## CoMnGe (Pnma)
DFT (r2SCAN) results
rms displacement at 298 K (Ge, a): 0.078 Å
rms displacement at 298 K (Ge, b): 0.067 Å
rms displacement at 298 K (Ge, c): 0.076 Å

## BaLi4 (P63/mmc)
DFT (r2SCAN) results
resistivity rise at 300 K: 0.36 % per K
resistivity at 77 K: 8.2 μΩ cm
resistivity of 8nm wire along best of three axes at 300 K: 51 μΩ cm
current weighted mean free path at 300 K: 6.0 nm
Drude lifetime at 300 K: 14 fs
electronic thermal conductivity by Wiedemann Franz at 300 K: 15 W/(m K)

## Ga4SrBaO8 (Imm2), 300 K
DFT (r2SCAN) results
lattice thermal conductivity (a): 2.4 W/(m K)
lattice thermal conductivity (b): 2.2 W/(m K)
lattice thermal conductivity (c): 2.3 W/(m K)

## double perovskite NbScBa2O6, 600 K
DFT (r2SCAN) results
frequency below which heat is carried (50%): 83 cm-1
frequency below which heat is carried (90%): 294 cm-1

## marcasite-type osmium diphosphide
DFT (r2SCAN) results
mean phonon frequency (Os): 172 cm-1
mean phonon frequency (P): 370 cm-1

## CaB2C6 (Fmm2), 300 K
DFT (r2SCAN) results
median free path (heat carriers): 35 nm
median speed (heat carriers): 9.9 km/s
median lifetime (heat carriers): 3.4 ps

## FeAgF4 (Cmcm)
r2SCAN+U results
volume: 13.8 Å³ per atom

## Ga4As3N (P-43m)
HSE06 + SOC results
undoped conductivity over relaxation time (300 K): 1.8 ×10¹⁸ per Ω m s
undoped conductivity over relaxation time (600 K): 3.6 ×10¹⁸ per Ω m s
undoped conductivity over relaxation time (900 K): 6.2 ×10¹⁸ per Ω m s